Simulation summary

[hybrid DFT (HSE06)] Ag₄Sc₅Zn (P4/mmm, tetragonal), -4.5% uniaxial strain along [110]: calculated bandgap = 0.00 eV
[r2SCAN+rVV10] C₅H₅Br₂N (Pca2₁, orthorhombic), at 1.5 GPa: calculated bandgap = 2.66 eV
[hybrid DFT (HSE06)] InGa2BN4 (R3m): calculated bandgap = 2.10 eV
[HSE12s] Ga₂La₃Rh₂Zn (Ima2, orthorhombic): calculated bandgap = 0.00 eV